Compound & Space group & System & Method & Remark & Result \\
\hline
clean Si(100)-p(2×2) surface with asymmetric dimers & - & Ti atom (in Br3Ti; bonded to 3 Br, and to 4 Si of the surface) of reacted TiBr4 (split into Br3Ti (on Si) and Br (on Si)), coverage 0.85 per nm² & r²SCAN ΔSCF on r²SCAN+rVV10 geometries & its lab check passed, but had no case like this; its calibration, in a metal, may not carry over; other products may be lower; less sure, as electrons probably drifted into a level that the hole pulls down; less sure for a transition metal in a compound & Ti 2p3/2 binding energy (referenced to the vacuum level of the adsorbate-free surface, calibrated to one measured line) 460.70 eV \\
CCHCHCHCC* + O* → CCCHCHCC* + OH* on Mo(321) & - & - & RPBE//rev-vdW-DF2 & not checked against measurements & ΔEr (each adsorbed species calculated separately) 0.34 eV \\
clean Rh(111) surface & - & surface Rh atom (bonded to 9 Rh, and to O of the adsorbate; 0.1 Å above the adsorbate-free surface's top heavy atom) beside intact adsorbed H2O2, coverage 1.01 per nm² & PBEsol ΔSCF on r²SCAN+rVV10 geometries & at best metastable, as a reacted form is lower & rhodium 3d5/2 electron binding energy below the Fermi level after calibration against a single experimental peak 307.05 eV; EB(Rh 3d5/2) − EB(substrate Rh 3d5/2) -0.17 eV \\
vacancy-compensated Ga-doped Hf0.5Zr0.5O2 (monoclinic, P21/c) with 12.5% Ga on cation sites and 3.12% vacancies on O sites & - & clamped to the polar phase's (111) plane at -2% biaxial strain, in its own lowest orientation, one quasi-random Hf14Zr14Ga4O62 cell & r²SCAN+rVV10 & the monoclinic phase is strongly distorted & Z*(Ga), mean 3.47 e; Z*(Hf), mean 5.12 e; Z*(Zr), mean 5.19 e; Z*(O), mean -2.55 e \\
the gas-phase reaction Al(N(CH3)2)2I → Al(N(CH3)2)2 + I & - & - & a collision-limit estimate on r²SCAN-D4//PBE0-D3(BJ) with Lindemann falloff & not checked against measurements & log₁₀ kub (s⁻¹), upper bound at T = 300 °C and p(N2) = 100 Pa -14.7 \\
gaseous Mo(CO)3(NH3)⁺ & - & doublet, cation of: amminetricarbonylmolybdenum & PBE0-D3(BJ)//ωB97X-D3(BJ) & - & change in electronic energy from doublet to quartet 0.45 eV \\
bare CoSi2(111) slab whose topmost trilayer is Si–Co–Si & - & Ti atom (in Cl3Ti; bonded to 3 Cl, and to 4 Si and 3 Co of the surface) of reacted TiCl4 (split into Cl3Ti (on Co and Si) and Cl (on Co and Si)), coverage 0.91 per nm² & PBEsol ΔSCF on r²SCAN+rVV10 geometries & its lab check passed, but had no case like this; its calibration, in a metal, may not carry over; other products may be lower; less sure for a transition metal in a compound & titanium 2p3/2 electron binding energy below the Fermi level after calibration against a single experimental peak 454.74 eV \\
amorphous 3:1:2 indium-gallium-zinc oxide & - & In atom (bonded to 5 O; 2.73 Å from the defect) at an O vacancy (charge +2; the missing O was bonded to 3 In; nearest metals In at 2.1 Å, In at 2.2 Å, In at 2.6 Å, In at 2.7 Å and Zn at 3.6 Å) & r²SCAN & not checked against measurements; a learned potential made the glass; without the cell's charged background, about 0.2 eV higher per unit of positive charge; with the core hole its sign may differ & initial-state In 1s core-level binding energy shift relative to the In average in the defect-free film -0.05 eV; In 1s binding energy shift in the initial-state approximation, relative to the same atom without the defect 0.10 eV \\
clean Ir(111) surface & - & surface Ir atom (bonded to 9 Ir, and to Cl and Mo of the adsorbate; 0.1 Å above the adsorbate-free surface's top heavy atom) beside intact adsorbed MoOCl4, coverage 0.98 per nm² & r²SCAN on r²SCAN+rVV10 geometries & partly dissociated, with a bond stretched by over 18%; at best metastable, as a reacted form is lower & Bader charge on Ir in the ground state 0.02 e; Bader charge on core-ionised Ir, counting the hole's positive charge -0.13 e \\
vacant O site with 2 of the surrounding O atoms replaced by 2 N near the SiO2/InGaZnO4 interface (both amorphous, model 2) & - & 0.5 Å into the amorphous InGaZnO4 from interface 2 & HSE & one site in one model; this method missed its lab check & isotropic part of the 14N hyperfine tensor at the atom with the largest spin, charge state +1 30.6 MHz \\
aqueous equilibrium [Mn(H2O)6]²⁺ + C2H4O7P2⁴⁻ ⇌ [Mn(C2H4O7P2)(H2O)4]²⁻ + 2 H2O & - & ligand, in any protonation state: 1-hydroxyethane-1,1-diphosphonate & ωB97M-V/SMD//B3LYP-D4 with 12 explicit outer waters & this method missed its lab check; the method's mean absolute error on like measurements is 1.8 log units & binding constant expressed as log10 K at 25 °C 14.3; ΔrG° at 25 °C -81.9 kJ/mol \\
H⁻ + SnI3⁺ ion-pair channel of gas-phase SnHI3 under electron impact & - & - & ωB97M-V//ωB97X-D3(BJ) & not checked against measurements & Eth (thermochemical, 0 K) 9.67 eV \\
fluorinated β-Ga2O3(010), with 11.6 F per nm² & - & reaction Ga(CH3)* + 2 F* → Ga vacancy + GaF2(CH3)(g) at a top Ga atom (originally bonded to 3 F and 2 O), 1.37 nm² cell & HSE06-D3(BJ)//r²SCAN+rVV10 & not checked against measurements; the surface is metastable, as it has a lower form & energy change on desorption of the etch product 4.11 eV \\
T-phase (P42/nmc) HfO2 (001) film with 6 layers of metal ions and vacuum on both sides & - & indexed on a 3.6 × 3.6 × 5.2 Å cell, with 1 × (O replaced by 2 Cl) on each face per 25 Å² cell & r²SCAN+rVV10 & not checked against measurements; the film left that phase as it relaxed, and what it became depends on the search & percent change in the distance between cation planes 1 and 2 with respect to the bulk (counting from the side with the higher vacuum level) 4.5 %; percent change in the distance between cation planes 2 and 3 with respect to the bulk (counting from the side with the higher vacuum level) 2.7 %; percent change in the distance between cation planes 3 and 4 with respect to the bulk (counting from the side with the higher vacuum level) 1.8 %; percent change in the distance between cation planes 4 and 5 with respect to the bulk (counting from the side with the higher vacuum level) 0.3 %; percent change in the distance between cation planes 5 and 6 with respect to the bulk (counting from the side with the higher vacuum level) -5.4 % \\
Rh5Y & #191 & - & r²SCAN & not checked against measurements; the phonons aren't converged; the lattice has imaginary phonons at 295 K in one or more functionals & ρλ along the a axis at constant λ 8.62 ×10⁻¹⁶ Ω m²; ρλ along the c axis at constant λ 5.46 ×10⁻¹⁶ Ω m²; ρλ averaged over directions at constant λ 7.23 ×10⁻¹⁶ Ω m² \\
low-density amorphous InGaZnO4 (4.75 g/cm³) & - & Ga atom (bonded to 4 O; 2.38 Å from the defect) at interstitial H (charge -1; as a hydroxyl; nearest metals Ga at 2.4 Å, In at 2.5 Å, Zn at 2.7 Å, In at 2.9 Å and In at 3.0 Å) & r²SCAN & such values missed their lab check; a learned potential made the glass; metals trap two of the electrons, and in HSE06 such forms are almost never as stable as charge +1; the sign means little, as η is near 1 & C_Q(⁷¹Ga) 19.6 MHz; asymmetry ηQ of the quadrupole coupling tensor 0.93 \\
wurtzite Ga0.75Sc0.25N with Lu on 16.7% of the cation sites & - & stress-free, one quasi-random Ga28Sc12Lu8N48 cell, lowest unconstrained path found for polarization reversal in 48 formula units & HSE06 on r²SCAN+rVV10 geometries & - & calculated band gap (at the transition state) 3.05 eV \\
amorphous SiO2 surface with OH at an areal density of 4.1 nm⁻² & - & Cl atom (in Cl2Si; bonded to Si; one of 2 alike) of reacted SiCl2 (inserted into a surface Si-O bond), coverage 0.69 per nm² & r²SCAN+rVV10 & one small patch, and a learned potential made the glass; the surface is metastable, as it has a lower form; other products may be lower & Cl–Si bond length 2.05 Å; height z (z = 0 at the top heavy atom of the adsorbate-free surface) -0.3 Å \\
amorphous Si3N4 with 4.3 NH2 and 4.3 NH per nm², carrying the product of Ru(tmm)(CO)3 → Ru(tmm)(CO)2* + CO & - & H2 adsorbed, 1.16 nm² cell & transition-state theory on HSE06-D3(BJ)//r²SCAN+rVV10 & not checked against measurements; one patch of a glass that a learned potential made; the slab has a lower form & log10 of the first-order rate constant for molecular desorption in s⁻¹ at 150 °C 12.9; log10 of the first-order rate constant for molecular desorption in s⁻¹ at 250 °C 12.9; log10 of the first-order rate constant for molecular desorption in s⁻¹ at 350 °C 13.0; log10 of the first-order rate constant for molecular desorption in s⁻¹ at 450 °C 12.9 \\
wurtzite AlN with Be on 6.25% of the cation sites and compensating vacancies on 2.08% of the N sites & - & stress-free, one quasi-random Al45Be3N47 cell, single domain & GGA-PBEsol & the same calculation in r2SCAN+rVV10 missed its lab check & piezoelectric charge constant d33 6.6 pm/V; piezoelectric charge constant d31 -2.6 pm/V; piezoelectric charge constant d15 -3.0 pm/V; film piezoelectric modulus d33,f under substrate clamping, along c 4.92 pm/V \\
wurtzite gallium mononitride & #186 & Si substituting for N (Si_N), charge 0, spin 1/2, about C1 symmetry, nucleus: Ga with 3 N at 1.93 to 1.96 Å and 1 Si at 2.23 Å, 2.23 Å from the atom with the most spin & PBEsol on HSE06 geometries & the isotropic part lacks core polarization & A_iso(⁶⁹Ga) 27.2 MHz; axial hyperfine coupling constant b of ⁶⁹Ga (with A∥ = a + 2b) 14.4 MHz \\
boron substituting for silicon at the (211) twin boundary in C11b MoSi2 & - & substituting for Si 2.5 Å from the boundary plane, one solute atom per 0.85 nm² & r²SCAN & not checked against measurements & energy of the segregated solute minus that of the solute on a substitutional site in bulk MoSi2 -0.04 eV \\
clean W(110) surface & - & Hf(NO3)4 adsorbed on a full inhibitor layer of acetic acid (bound by AcOH → C2H3O2* + ½ H2; 7.4 per nm²), less one molecule per cell,, 1.48 nm² cell & transition-state theory on rev-vdW-DF2//r²SCAN+rVV10 & not checked against measurements; the adsorbed precursor is ionized, so this holds only at about one per cell; with estimated vibrations & Arrhenius desorption activation energy of the intact molecule at 250 °C 0.93 eV; log10 of the first-order rate constant for molecular desorption in s⁻¹ at 150 °C 6.6; log10 of the first-order rate constant for molecular desorption in s⁻¹ at 250 °C 8.7; log10 of the first-order rate constant for molecular desorption in s⁻¹ at 350 °C 10.1 \\
Ga2LiPd & #225 & r2SCAN structure & HSE & - & vF (Fermi-surface average) 13.6 ×10⁵ m/s \\
unfunctionalized (10-10) face of ZnO in the wurtzite structure & - & N atom (in C2H6N; bonded to 2 C, and to 2 Zn of the surface; one of 2 alike) of the adsorbed product of the step Hf(NMe2)3* → Hf(NMe2)2* + NMe2* (earlier: Hf(NMe2)4 dissociates at its bond to NMe2), coverage 0.75 per nm² & r²SCAN on r²SCAN+rVV10 geometries & the product may have lower forms & Bader charge on N in the ground state -1.25 e; Bader charge on core-ionised N, counting the hole's positive charge -1.19 e; ΔN_Bader of the adsorbate (core-hole state minus ground state, overestimates charge transfer) 0.31; highest minus lowest initial-state N 1s core-level shift (CLS) among like atoms 0.30 eV \\
anatase TiO2 with 1 Zn for Ti and 2 Sb for Ti in 8 formula units & - & lowest arrangement found, stress-free, space group P2, the ideal anatase cell's axes a ≤ b, single domain at 0 K and fixed strain & r²SCAN+rVV10 with PBEsol's Born charges and ε∞ & this method missed its lab check & differential permittivity along b averaged over fields from −1 to +1 MV/cm 30.2; ΔPb at 1 MV/cm (stiffer polarity) 2.57 μC cm⁻²; energy storage density at 1 MV/cm along b, in the stiffer direction 1.28 J/cm³; field-induced polarization at 1 MV/cm along b in the softer sense 2.59 μC cm⁻²; energy storage density at 1 MV/cm along b, in the softer direction 1.28 J/cm³ \\
RuO(NH3)(H2O)4²⁺ (aq) & - & octahedral, triplet & B3LYP-D4/C-PCM with no outer waters & - & O–H bond length for the most positively charged H 0.974 Å; ZPE 380.8 kJ/mol; ruthenium coordination number (CN) 6 \\
bare NiAl(110) & - & surface Al atom (bonded to 6 Ni and 4 Al, and to Cl of the adsorbate; level with the adsorbate-free surface's top heavy atom; one of 2 alike) beside reacted SiH3Cl (split into SiH3 (on Ni) and Cl (on Al and Ni)), coverage 1.08 per nm² & PBEsol ΔSCF on r²SCAN+rVV10 geometries & its lab check passed, but had no case like this; its calibration, in a metal, may not carry over; other products may be lower & aluminum 2p3/2 electron binding energy below the Fermi level after calibration against a single experimental peak 72.77 eV \\
one iridium atom on free-standing graphene with a six-atom hole (one ring) whose 6 rim atoms each carry one fluorine atom & - & where it lands, in a periodic sheet of 72 atoms & r²SCAN+rVV10 & - & electron work function at the surface on the atom's side 4.20 eV \\
wurtzite-type AlN with iron substituted on 16.7% of the cation sites & - & stress-free, one quasi-random Al40Fe8N48 cell & GGA-PBEsol & the same calculation in HSE06 missed its lab check; an electronic state is unsure & calculated band gap (counting any defect levels) 0.09 eV \\
[Zn(C2H4NO2)2(H2O)2]⁰(aq) & - & octahedral, singlet, ligand bound by 2 amine N and 2 carboxyl O; ligand, in any protonation state: glycinate & B3LYP-D4/C-PCM with no outer waters & - & O–H bond length for the most positively charged H 0.971 Å; ZPE 492.7 kJ/mol; zinc coordination number (CN) 6 \\
the gas-phase dissociation SnF3I⁺ → SnF2I + F⁺ & - & - & ωB97M-V//ωB97X-D3(BJ) & not checked against measurements & fragmentation energy at 0 K 11.37 eV \\